compound & system & theory & remark & log10 of the forward rate coefficient in s⁻¹ at 200 °C & log10 of the forward rate coefficient in s⁻¹ at 300 °C & log10 of the forward rate coefficient in s⁻¹ at 400 °C & log10 of the reverse rate constant in s⁻¹ at 300 °C, per site at unit coverages \\
\hline
the reaction HCOOH* → HCOO* + H* on Mo(110) precovered with 2.3 (EtCp) per nm² & 1.75 nm² cell & harmonic transition-state theory on r2SCAN+rVV10//rev-vdW-DF2 & the same calculation in rev-vdW-DF2 missed its lab check on clean surfaces' barriers & 10.0 & 10.6 & 10.9 & -3.4 \\